r²SCAN+D3(BJ) run on CSe₂ (space group P4₂/mnm, tetragonal) finished: mean atomic volume = 30.7 Å3/atom
mTASK run on HgAt₂ (space group I-42d, tetragonal) finished: direction-averaged hole mass m_h (harmonic mean) = 0.684 mₑ
HSE06 run on TiCdTl₂S₄ (space group I-42m, tetragonal) finished: calculated band gap E_g = 1.99 eV
PBEsol+D3(BJ) run on 14H-SiC (remark: doubtful: it includes the strain energy of another functional's geometry) finished: E_form = -0.29 eV atom⁻¹ [measured: SiC (3C, F-43m): formation enthalpy -64 kJ/mol]
r²SCAN run on ordered CdHf₀.₅Ti₀.₅O₃ (space group R3, rhombohedral), +1.5% strain applied along the [0001] axis (remark: doubtful) finished: direction-averaged hole mass m_h (harmonic mean) = 1.758 mₑ
LDA run on ordered CdS₀.₈Se₀.₂ (space group I4/m, tetragonal) finished: calculated band gap E_g = 0.00 eV
N12 run on Pt₃Co₃Mo₄ (space group P3m1, trigonal) finished: average DOS within approximately ±0.2 eV of the Fermi level = 1.110 states/eV per atom, DOS spin polarization near E_F = -24.31 %, largest on-site spin moment = 1.743 μB
r²SCAN+D3(BJ) run on GaLi₃N₂ (space group Ia-3, cubic), (110) plane strained biaxially by -2% finished: conduction-band effective mass = 0.37 mₑ
MACE-MPA-0 (machine-learned potential) run on Ag2ZnSiSSe3 (space group Cm) finished: mean atomic volume = 24.2 Å3/atom
r²SCAN+rVV10 run on AuPt₄Mn₅ (space group P4/mmm, tetragonal) (remark: not the ground state) finished: average DOS within approximately ±0.2 eV of the Fermi level = 0.299 states/eV per atom, largest on-site spin moment = 4.185 μB
PET-OMat-S (machine-learned potential) run on Pt₅Ir₄ (space group I4/mmm, tetragonal) finished: E_form = 0.07 eV atom⁻¹
PBEsol run on MgMoN2 (space group P63/mmc), +3% biaxial strain in the (0001) plane, other dimensions held finished: strain energy per atom = 36.22 meV atom⁻¹, average in-plane stress (tensile positive) = 19.16 GPa
HSE06 run on Mg4CdHgTe6 (space group P1) finished: calculated minimum direct band gap = 2.269 eV, direction-averaged hole mass m_h (harmonic mean) = 0.352 mₑ
SCAN run on PdFeF₆ (space group R-3, rhombohedral) finished: total magnetic moment per atom = 0.75 μB per atom
MS0 run on FeTi₂ScO₆ (space group R3, rhombohedral) finished: largest on-site spin moment = 3.632 μB
LDA run on Sn3PbO8 (space group Pm), +1% biaxial strain in the (001) plane finished: median optical excitation energy = 5.943 eV
PBEsol run on V₄TaZr (space group I-4m2, tetragonal) finished: calculated band gap E_g = 0.00 eV
PET-OMAD-S (machine-learned potential) run on Nb₃ScYC₄ (space group Cm, monoclinic), (001) plane strained biaxially by -1.2% finished: mean atomic volume = 13.1 Å3/atom
r²SCAN run on GaLuCl₆ (space group C2, monoclinic) (remark: doubtful: it includes the strain energy of another functional's geometry) finished: E_form = -1.90 eV atom⁻¹
M06-SX run on Bi₂Na₂O₂SSe (space group Cm, monoclinic) finished: calculated band gap E_g = 2.28 eV
r²SCAN run on CoZn (space group Pmmn) (remark: doubtful) finished: minimum optical phonon frequency ω_min at the Γ point (imaginary modes negative) = 130.8 cm-1
r²SCAN run on Zr4N2O5 (space group I4cm) finished: total (electronic + ionic) dielectric constant = 26.9
PBEsol run on Mg₂Ba₂Sb₃ (space group C2/m, monoclinic), ε = +1% along [001], all other strain components zero finished: calculated minimum direct band gap = 0.277 eV
PBEsol+DMFT run on Ni₃Sb (space group P6₃/mmc, hexagonal), under 5 GPa finished: largest long-lived d-shell local moment in the paramagnetic state = 0.081 μB, largest equal-time local magnetic moment of any d shell = 0.969 μB, quasi-particle mass in units of the bare band mass = 1.464